Simulation summary

HSE06-D3(BJ)//r2SCAN+rVV10 predicts that the etch step *In + *PH + HF(g) + NH3(g) → *In-F + *PH-H + NH3(g) (HF splitting its H-F bond over In and PH, with NH3 as the proton's relay) on InP(100)-(2×2), ending in P dimers with one H each (surface area of 1.39 nm² per cell) (remark: not checked against measurements) has an intrinsic barrier from the adsorbed state of 0.94 eV, an E$_{TS}$ relative to the separated reactants of -0.21 eV and a reverse activation barrier relative to the adsorbed products of 0.44 eV. HSE06 on r2SCAN geometries predicts that an O atom (bonded to 2 In and 1 Zn; 2.83 Å from the defect) at interstitial H (charge -1; as H on metal; nearest metals In at 1.8 Å, Zn at 2.0 Å, Zn at 2.4 Å, Zn at 2.5 Å and In at 3.2 Å) in low-density non-crystalline InGaZnO$_{4}$ (mass density 5.24 g/cm³) (remark: such values missed their lab check; a learned potential made the glass; usually not the lowest form at this charge) has a ¹⁷O quadrupole coupling C_Q (eQV_zz/h) of 4.82 MHz. BEEF-vdW on rescaled rev-vdW-DF2 geometries predicts that subsurface hydrogen occupying an interstitial position in Ru(10$\bar{1}$0) (H in its lowest-energy position at depths up to 2.15 Å, 1.4 atoms nm⁻²) (remark: the same calculation in rev-vdW-DF2 missed its lab check on pure metals) has an absorption energy per H atom with respect to H$_{2}$ gas (negative when exothermic) of 0.62 eV and an energy relative to adsorbed H of 1.00 eV. PBEsol + Boltzmann transport with a constant relaxation time predicts that orthorhombic KAu$_{3}$Sn$_{3}$ [Pmmn, #59] (structure optimized with r2SCAN, axes chosen so that c > b > a) (remark: the same calculation in r2SCAN missed its lab check on Hall coefficients for a constant mean free path) has an ordinary Hall effect (OHE) coefficient in a weak a-axis magnetic field at 295 K (negative for electrons) of 2.37 ×10⁻¹⁰ m³/C, a 295 K ordinary Hall coeff. (low field, B along b, − for electrons, + for holes) of -1.81 ×10⁻¹⁰ m³/C, an initial slope dρ_H/dB of the ordinary Hall resistivity at 295 K for B ∥ c (negative if electron-like) of -2.63 ×10⁻¹⁰ m³/C and a direction-averaged ordinary low-field Hall coefficient R$_{H}$ at 295 K (negative for electrons) of -0.693 ×10⁻¹⁰ m³/C. r2SCAN ΔSCF on r2SCAN+rVV10 geometries predicts that a surface Co atom (bonded to 7 Si, and to C of the adsorbate; 0.3 Å below the adsorbate-free surface's top heavy atom) beside reacted Mo(CO)6 (split into C5MoO5 (on Co and Si) and CO (on Co)) on CoSi$_{2}$(111) without adsorbates, its outer trilayer consisting of one Co plane between two Si planes (surface concentration Γ = 0.91 nm⁻²) (remark: its lab check passed, but had no case like this; other products may be lower) has a ΔBE(Co 2p3/2) vs. the substrate peak of 0.54 eV, an initial-state contribution to the substrate-referenced cobalt 2p3/2 binding-energy shift of 0.63 eV and a Co 2p3/2 final-state shift vs. the substrate line of -0.09 eV. B3LYP-D4/C-PCM predicts that the second intermediate in the aqueous cleavage of the Zr-O bond of Zr(OH)2F-OZr(OH)3 (a cluster model of ZrO2) by H2O2 (keeping its O-O bond) (3 further explicit waters, etchant at 1 mol/L, a path on which the metal first binds the new group; at this point: with the bond whole and a new group other than water on the metal) has a Zr(central)–O(leaving) bond length of 2.175 Å. one-shot HSE06 on r2SCAN+rVV10 orbitals and geometries gives an isolated slab with 6 metal-atom layers built from bulk ferroelectric Pca21 HfO$_{2}$ in the (001) orientation (polar axis [001], 1×2 slab with 2 OH⁻ added to the positively poled face and 2 H⁺ to the negatively poled face, 2 Hf replaced by In and 1 O removed per 52 Å² cell, In in the outermost cation layer of the positively poled face) (remark: not checked against measurements; includes a lasting rearrangement of the host) a solution energy (taking up bixbyite In2O3 and giving off monoclinic HfO2) of -0.040 eV per In. scalar-relativistic PBE0 gives a neutral Co atom interacting with a neutral I atom in vacuum (most stable electronic state found, E = 0 for the dissociated atoms) (remark: not checked against measurements) an energy relative to the separated atoms at R = 0.7 Å of 665.3 eV, an energy relative to the separated atoms at R = 0.8 Å of 409.8 eV, an energy relative to the separated atoms at R = 0.9 Å of 255.7 eV, an energy relative to the separated atoms at R = 1 Å of 157.5 eV, an energy relative to the separated atoms at R = 1.1 Å of 98.37 eV and an energy relative to the separated atoms at R = 1.2 Å of 63.67 eV. rev-vdW-DF2 predicts that an antiparallel bilayer of PtS2 sliding from AbC AcB to AbC BaC stacking (sites lettered from the bottom, anions in capitals) (remark: the same calculation in r2SCAN+rVV10 missed its lab check; sensitive to the choice of valence shells) has a FK-model width of a shear domain boundary of 2.97 nm. LDA predicts that polar orthorhombic (Pca21) ZrO$_{2}$ with La on 6.25% of the cation sites and H on 3.12% of the anion sites (fully relaxed, single Zr$_{30}$La$_{2}$O$_{62}$H$_{2}$ SQS) (remark: not checked against measurements) has an orientationally averaged ε$_{∞}$ of 5.49. HSE06 on r2SCAN+rVV10 geometries gives 1L-GaS on polar 1L α-In$_{2}$Se$_{3}$ ((2×2)/(√3×√3)R30° supercell, polar layer strained to match, polarization pointing away from GaS on its octahedral side) (remark: not checked against measurements) a valence band maximum relative to the vacuum above (at 0.62 of the way from Γ to M in the supercell's folded zone) of -6.685 eV, a VBM weight on layer 1 from the bottom of 18 %, a VBM weight on layer 2 from the bottom of 82 %, a CBM energy vs. upper vacuum level (supercell Γ point) of -5.519 eV, a layer-projected weight of the conduction band minimum (CBM) on layer 1 from the bottom of 97 % and a layer-projected weight of the conduction band minimum (CBM) on layer 2 from the bottom of 3 %. RPBE on rescaled PBEsol geometries predicts that a suspended (111)-oriented film, 0.41 nm in thickness, of cubic CoAl [Pm$\bar{3}$m, #221] (5 atomic layers, Al-terminated on both sides, T = 300 K, transport along [1$\bar{2}$1]) (remark: not checked against measurements) has a ballistic electrical conductance per unit transverse length of 5.00 G₀/nm, a conductance per unit cross-section in the ballistic limit of 0.934 ×10¹⁵ S/m², a conductance per unit cross section relative to bulk in the ballistic limit of 2.18 and a σ/σ$_{bulk}$ in the constant relaxation time approximation with τ = τ$_{bulk}$ of 1.20.